formula; case; functional; remark; result
gas-phase abstraction Rh(acac)(cod) + H → Rh(cyclo[CH2CH2CHCHCH2CHCHCH])(acac) + H2; acac: acetylacetonate, cod: 1,5-cyclooctadiene; PW6B95-D3(BJ)//ωB97X-D3(BJ); the same calculation in ωB97M-V missed its lab check on activation energies; activation enthalpy at 298 K relative to the separated reactants on the doublet surface 5.1 kJ/mol
gas-phase reaction Ta(NtBu)(NEt2)3 + H2O → Ta(NtBu)(NEt2)2(OH) + HNEt2; -; ωB97M(2)//PBE0-D3(BJ); "not checked against measurements; the reactants first form a complex; the barrier from the reactants' complex may be much higher"; enthalpy of activation at 298 K (one step, relative to separated reactants) -7.6 kJ/mol
the gas-phase oxidative addition IrCp(CO) + CH4 → IrH(CH3)Cp(CO); -; ωB97M-V//ωB97X-D3(BJ); "this method missed its lab check on activation energies; strong spin-orbit coupling is left out"; ΔH‡ (298 K, triplet path, vs. separated reactants) 141.9 kJ/mol
the gas-phase protolysis ZrCl4 + N2H4 → Zr(NH2NH)Cl3 + HCl; -; ωB97M-V//ωB97X-D3(BJ); "this method missed its lab check on activation energies; the saddle lies below the separated products"; Δ‡H at 298 K (singlet PES, referenced to separated reactants) 10.4 kJ/mol
gas-phase protolysis IrCp(CO)2 + HI → IrI(CO)2 + CpH; -; ωB97M-V//ωB97X-D3(BJ); this method missed its lab check on activation energies; Δ‡H at 298 K (singlet PES, referenced to separated reactants) 116.6 kJ/mol
gas-phase reaction SiH3(OEt) → SiH3(OH) + C2H4; -; CCSD(T)//PBE0-D3(BJ); not checked against measurements; enthalpy of activation at 298 K (one step) 266.8 kJ/mol
gas-phase reaction HfCp2Cl2 + HF → HfCpFCl2 + CpH; -; r2SCAN-D4//PBE0-D3(BJ); "not checked against measurements; the barrier from the reactants' complex may be much higher"; enthalpy of activation at 298 K (one step, relative to separated reactants) 59.7 kJ/mol
gas-phase reaction CoCp(CO)2 + Si(NH2)4 → Co(NH2)(CO)2 + Si(NH2)3(cyclo[CHCHCHCHCH]); "second reactant: a molecular model of an amino group; surface modeled: silicon nitride"; ωB97M-V//ωB97X-D3(BJ); "not checked against measurements; the saddle lies below the separated products; another of the model's groups binds in the highest saddle, which may lie too low"; ΔH‡ (298 K, triplet path, vs. separated reactants) 144.9 kJ/mol
the gas-phase protolysis SiH(CH3)3 + HCOOH → SiH(CH3)2(OCHO) + CH4; -; CCSD(T)//ωB97X-D3(BJ); the same calculation in ωB97M-V missed its lab check on activation energies; Δ‡H at 298 K (singlet PES, referenced to separated reactants) 165.9 kJ/mol
the gas-phase reaction Zr(MeCp)(OtBu)3 → Zr(MeCp)(OH)(OtBu)2 + Me2C=CH2; -; r2SCAN-D4//PBE0-D3(BJ); not checked against measurements; enthalpy of activation at 298 K (one step) 222.6 kJ/mol
the gas-phase abstraction MoO2Br2 + H → MoO2Br + HBr; -; r2SCAN-D4//ωB97X-D3(BJ); "the same calculation in ωB97M-V missed its lab check on activation energies; a far lower saddle may exist"; activation enthalpy at 298 K relative to the separated reactants on the doublet surface 9.0 kJ/mol
abstraction reaction Pt(CH3)2(CO)2 + H → Pt(CH2)(CH3)(CO)2 + H2 in the gas phase; -; PW6B95-D3(BJ)//ωB97X-D3(BJ); the same calculation in ωB97M-V missed its lab check on activation energies; activation enthalpy at 298 K relative to the separated reactants on the doublet surface 19.9 kJ/mol
gas-phase conversion of NbCl5 to Nb(OOH)Cl4 via protonolysis by H2O2 with release of HCl; -; ωB97M-V//ωB97X-D3(BJ); this method missed its lab check on activation energies; Δ‡H at 298 K (singlet PES, referenced to separated reactants) 14.3 kJ/mol
oxidative addition reaction Ir(CH2CHCH2)(CO)2 + HCl → IrH(CH2CHCH2)Cl(CO)2 in the gas phase; -; ωB97M-V//ωB97X-D3(BJ); this method missed its lab check on activation energies; Δ‡H at 298 K (singlet PES, referenced to separated reactants) 36.7 kJ/mol
gas-phase reaction GeMe3(NHEt) → GeHMe3 + HN=CHMe; -; ωB97M(2)//PBE0-D3(BJ); not checked against measurements; enthalpy of activation at 298 K (one step) 307.4 kJ/mol
gas-phase reaction Ir(dmap)3 + H2O → Ir(OH)(dmap)2 + Hdmap; dmap: 1-dimethylamino-2-propoxo; ωB97M-V//PBE0-D3(BJ); "not checked against measurements; the saddle lies below the separated products; the barrier from the reactants' complex may be much higher"; "enthalpy of activation at 298 K (one step, relative to separated reactants) 6.0 kJ/mol; one-step Gibbs activation energy at 298 K and 1 bar with respect to the free reactants 45 kJ/mol; one-step Gibbs activation energy at 500 K and 1 bar with respect to the free reactants 75 kJ/mol; one-step Gibbs activation energy at 700 K and 1 bar with respect to the free reactants 106 kJ/mol"